According to PET-MAD (a learned potential), a Σ5(210) grain boundary in Cu with S in hole 1 and its roomy atom taken out and its tight atom taken out, in a 3-fold cell has a segregation energy per defect of -1.00 eV and a grain boundary excess volume of 0.659 Å. According to PET-MAD (a learned potential), the Mo Σ17(334) GB with S substituting for Mo at the small-volume site has a segregation energy per defect of -2.47 eV and a grain boundary excess volume of 0.481 Å. According to r2SCAN (our DFT code, relaxing), the O-decorated (10-11) grain boundary of Ru (interstitial site no. 1) has a segregation energy per defect of -1.17 eV, a grain boundary energy per unit area of -0.825 J/m², a grain boundary excess volume of 0.596 Å and an area-specific resistance of 0.8067 fΩ m². At the PET-MAD (a learned potential) level, Cu Σ5(210) GB + C_i (site 1) + C_i (site 2) shows a segregation energy per defect of -1.11 eV, a grain boundary energy per unit area of -1.53 J/m² and a grain boundary excess volume of 1.18 Å. According to PET-MAD (a learned potential), a (10-15) GB in ruthenium decorated with O in void 1, C in void 3 and another C in place of the tightly packed Ru atom has a segregation energy per defect of -1.25 eV, a grain boundary energy per unit area of -0.119 J/m² and a grain boundary excess volume of 0.792 Å. At the DFT (r2SCAN) level, a (11-23) grain boundary in Ru with S in hole 2 and its roomy atom taken out shows a segregation energy per defect of -2.78 eV, a grain boundary energy per unit area of 0.274 J/m², a grain boundary excess volume of 0.650 Å and an area-specific resistance of 0.902 fΩ m². According to PET-MAD (a learned potential), a Σ = 13 (510) boundary in copper with an atom missing from the crowded site has a segregation energy per defect of -0.955 eV, a grain boundary energy per unit area of 1.04 J/m² and a grain boundary excess volume of 0.303 Å. At the DFT (r2SCAN) level, a (10-14) grain boundary in Ru, second form, with C in hole 2 and its roomy atom taken out shows a segregation energy per defect of -1.25 eV, a grain boundary energy per unit area of 2.09 J/m², a grain boundary excess volume of 0.811 Å and an area-specific resistance of 0.691 fΩ m². According to PET-MAD (a learned potential, grain ang: 18, relaxed ang: 14), a Σ17(530) grain boundary in copper containing an interstitial oxygen impurity at site 1 has a segregation energy per defect of -1.18 eV, a grain boundary energy per unit area of 0.399 J/m² and a grain boundary excess volume of 0.406 Å. According to PET-MAD (a learned potential), a Σ11(332) grain boundary in Mo with O in hole 1 and O in hole 2 and O for its roomy atom has a segregation energy per defect of -2.36 eV and a grain boundary excess volume of 1.10 Å. According to DFT (r2SCAN), a Σ3(112) grain boundary in Mo with C in hole 1, in a 2-fold cell has a segregation energy per defect of -1.56 eV, a grain boundary excess volume of 0.327 Å and an area-specific resistance of 0.7852 fΩ m². According to LDA (Quantum ESPRESSO, on a learned potential's structure), a Σ = 3 (112) boundary in molybdenum with the atom at its spacious site removed (2-fold cell) has a segregation energy per defect of -0.372 eV and a grain boundary energy per unit area of 2.42 J/m².